Computed values

[GGA-PBEsol] Ta_5 on TiN(111) whose next N layer is fully replaced by O, lowest form found, unreacted with the surface (remark: the same calculation in r2SCAN+rVV10 missed its lab check; a much lower form may have been missed; a larger cell may hold a lower, longer shape; rests on an intact structure that is metastable against reacting with the surface; a cluster reacted with the surface in this method; an idealized termination; the flat form isn't level): energy to detach one atom as an isolated adatom = 0.47 eV
[GGA-PBEsol] a 4-atom Pt cluster on hydroxylated α-Al2O3(0001), with 15.3 bridging OH per nm², lowest form found, unreacted with the surface (remark: the same calculation in r2SCAN+rVV10 missed its lab check; the program warned about an electronic state): energy to detach one atom as an isolated adatom = 2.39 eV, binding energy per atom against free atoms (positive if bound) = 3.82 eV
[GGA-PBEsol] Ag_5 cluster on Si(100)-(2×1) with H on both dimer atoms, one apiece, lowest form found, unreacted with the surface (remark: the same calculation in r2SCAN+rVV10 missed its lab check; rests on an intact structure that is metastable against reacting with the surface): energy to detach one atom as an isolated adatom = 0.79 eV
[r2SCAN+rVV10] Cu_3 on Mo(110)-(2×1)-O (0.5 ML, threefold hollow sites), lowest form found, unreacted with the surface (remark: this method missed its lab check; rests on an intact structure that is metastable against reacting with the surface): energy to detach one atom as an isolated adatom = 0.45 eV
[rev-vdW-DF2] supported Mn_6 cluster on a single layer of WSe2, lowest form found, unreacted with the surface (remark: the same calculation in r2SCAN+rVV10 missed its lab check; the program warned about an electronic state): energy to detach one atom as an isolated adatom = 1.27 eV
[RPBE] Mo_6 on bare CoSi2(111) terminated by a Si-Co-Si trilayer, lowest form found, unreacted with the surface (remark: the same calculation in r2SCAN+rVV10 missed its lab check; a larger cell may hold a lower, longer shape; rests on an intact structure that is metastable against reacting with the surface): energy to detach one atom as an isolated adatom = -0.56 eV
[r2SCAN+rVV10] a 6-atom Sn cluster on Ru(0001), lowest form found, unreacted with the surface (remark: this method missed its lab check; the program warned about an electronic state): energy to detach one atom as an isolated adatom = 0.19 eV
[GGA-PBEsol] supported Co_6 cluster on a single layer of MoSe2, lowest form found, unreacted with the surface (remark: the same calculation in r2SCAN+rVV10 missed its lab check; rests on an intact structure that is metastable against reacting with the surface; a cluster changed between flat and heaped in this method; the flat form isn't level): energy to detach one atom as an isolated adatom = 1.33 eV, energy to split into adsorbed clusters of 4 and 2 atoms = 1.62 eV, energy to split into adsorbed clusters of 3 and 3 atoms = 2.36 eV
[r2SCAN+rVV10] cluster of 5 Ni atoms on Al(111), lowest form found, unreacted with the surface (remark: this method missed its lab check; a larger cell may hold a lower, longer shape; rests on an intact structure that is metastable against reacting with the surface): energy to detach one atom as an isolated adatom = 0.90 eV
[RPBE] a 4-atom Au cluster on bare β-Mo2N(001), lowest form found, unreacted with the surface (remark: the same calculation in r2SCAN+rVV10 missed its lab check; the program warned about an electronic state): energy to detach one atom as an isolated adatom = 0.08 eV
[r2SCAN+rVV10] supported Au_6 cluster on a single layer of MoS2, lowest form found, unreacted with the surface (remark: this method missed its lab check; the program warned about an electronic state): energy to detach one atom as an isolated adatom = 2.25 eV
[rev-vdW-DF2] a 4-atom Pd cluster on α-cristobalite SiO2(101) with 4.9 single silanols per nm², lowest form found, unreacted with the surface (remark: the same calculation in r2SCAN+rVV10 missed its lab check; may include a change of the surface itself; rests on an intact structure that is metastable against reacting with the surface): energy to detach one atom as an isolated adatom = 1.63 eV